Simulation summary

* gaseous MoO2Cl(NMe2), name: chloro(dimethylamido)dioxomolybdenum: ωB97M-V//ωB97X-D3(BJ) Mo 4d component of the MO hosting the attached electron after geometry relaxation of the anion 64 %, O 2p component of the MO hosting the attached electron after geometry relaxation of the anion 18 %, Cl 3p component of the MO hosting the attached electron after geometry relaxation of the anion 8 %, fraction of the relaxed anion's excess-electron orbital outside the occupied free-atom shells 5 %, √⟨r²⟩ of the excess-electron orbital at the anion's equilibrium structure 1.6 Å
* gaseous MoCl6, name: molybdenum hexachloride: ωB97M-V//ωB97X-D3(BJ) Mo 4d component of the MO hosting the attached electron after geometry relaxation of the anion 59 %, Cl 3p component of the MO hosting the attached electron after geometry relaxation of the anion 38 %, √⟨r²⟩ of the excess-electron orbital at the anion's equilibrium structure 1.8 Å
* gaseous MoH2F2, name: difluorodihydridomolybdenum: ωB97M-V//ωB97X-D3(BJ) (remark: a ground state's spin is unsure) Mo 4d component of the MO hosting the attached electron after geometry relaxation of the anion 77 %, F 2p component of the MO hosting the attached electron after geometry relaxation of the anion 13 %, H 1s component of the MO hosting the attached electron after geometry relaxation of the anion 5 %, fraction of the relaxed anion's excess-electron orbital outside the occupied free-atom shells 4 %, √⟨r²⟩ of the excess-electron orbital at the anion's equilibrium structure 1.4 Å
* gaseous MoO2(NEt2), name: (diethylamido)dioxomolybdenum: ωB97M-V//ωB97X-D3(BJ) Mo 4d component of the MO hosting the attached electron after geometry relaxation of the anion 63 %, Mo 5s component of the MO hosting the attached electron after geometry relaxation of the anion 25 %, O 2p component of the MO hosting the attached electron after geometry relaxation of the anion 9 %, √⟨r²⟩ of the excess-electron orbital at the anion's equilibrium structure 1.6 Å
* gaseous Mo(iPrCp)2H2, name: dihydridobis(isopropylcyclopentadienyl)molybdenum: ωB97M-V//ωB97X-D3(BJ) (remark: the ion is at best metastable) Mo 4d component of the MO hosting the attached electron after geometry relaxation of the anion 64 %, C 2p component of the MO hosting the attached electron after geometry relaxation of the anion 33 %, √⟨r²⟩ of the excess-electron orbital at the anion's equilibrium structure 2.0 Å
* gaseous MoSF4, name: tetrafluorosulfidomolybdenum: ωB97M-V//ωB97X-D3(BJ) Mo 4d component of the MO hosting the attached electron after geometry relaxation of the anion 70 %, F 2p component of the MO hosting the attached electron after geometry relaxation of the anion 24 %, fraction of the relaxed anion's excess-electron orbital outside the occupied free-atom shells 6 %, √⟨r²⟩ of the excess-electron orbital at the anion's equilibrium structure 1.3 Å
* gaseous Mo(iPrCp)2, name: bis(isopropylcyclopentadienyl)molybdenum: ωB97M-V//ωB97X-D3(BJ) Mo 4d component of the MO hosting the attached electron after geometry relaxation of the anion 72 %, C 2p component of the MO hosting the attached electron after geometry relaxation of the anion 25 %, √⟨r²⟩ of the excess-electron orbital at the anion's equilibrium structure 1.8 Å
* gaseous MoCl5(NHMe), name: pentachloro(methylamido)molybdenum: ωB97M-V//ωB97X-D3(BJ) Mo 4d component of the MO hosting the attached electron after geometry relaxation of the anion 64 %, Cl 3p component of the MO hosting the attached electron after geometry relaxation of the anion 30 %, √⟨r²⟩ of the excess-electron orbital at the anion's equilibrium structure 1.7 Å